Computed values

Experiment gives Li2O (Fm-3m) a density of 2.02 g/cm³. At the DFT-PBE level, Li2O (Pn-3m, No. 224) shows a ρ_calc of 1.371 g/cm^3, an average nearest-neighbor distance of 1.805 Å, a lattice constant a of 4.168 Å and an average nearest-neighbor distance at the 2-coordinate Li site of 1.805 Å.

According to DFT-r2SCAN, L1₁-ordered CuPt has a cell volume per atom of 14 Å^3/atom.